Calculated properties

compound	space group	case	functional	remark	E_form [eV]
In6PAs4Sb	P3m1, #156	V_In[0] (site 5 of 6), 36-atom supercell, elemental reference states	GAM	doubtful: it includes the strain energy of another functional's geometry	0.78
CsHSe	R3m, #160	V_H[0], 36-atom supercell, elemental reference states	SevenNet-0 (machine-learned potential)	-	1.19
Ca2MnPd3As4	P-4m2, #115	Mn_Pd[0] (4-fold site), 30-atom supercell, elemental reference states	r2SCAN	-	0.37
Pd5In	R32, #155	B_i[0], 24-atom cell, Pd-rich growth conditions	r2SCAN	doubtful	-0.08
WRu2Zn	Fm-3m, #225	V_Zn[0], 32-atom supercell, elemental reference states	r2SCAN+D3(BJ)	-	2.30
TiSi2NbC4	P3m1, #156	V_Nb[0], 32-atom supercell, elemental reference states	HSE06	doubtful: it includes the strain energy of another functional's geometry	4.25
In5Ga2AsSb6	Cm, #8	V_Ga[0] (next to 4 Sb), 42-atom supercell, elemental reference states	r2SCAN+D3(BJ)	-	2.66
Ca3Mg3In8	C2/m, #12	V_Mg[0] (next to 4 In and 4 Mg), 28-atom supercell, elemental reference states	optB88-vdW	doubtful: it includes the strain energy of another functional's geometry	0.45